At the HSE06 level, a (110)-oriented surface of ordered LaAs0.5Sb0.5 in P4/mmm (9.4 Å film) shows a work function of 3.9 eV.
At the PBEsol level, a (110) surface slab of MoPtPd (about 11 Å thick (on the ordered crystal's own axes), with Au for the outermost Pd) shows a work function of 5.3 eV.
According to r²SCAN, a (11-20)-oriented surface of Ca4Mg3 in R-3 (14.9 Å film) has a work function of 2.8 eV.
According to PBEsol, a (100) surface slab of ScMnSi (about 8 Å thick (on the ordered crystal's own axes), with Cr for the outermost Mn) has a work function of 3.9 eV.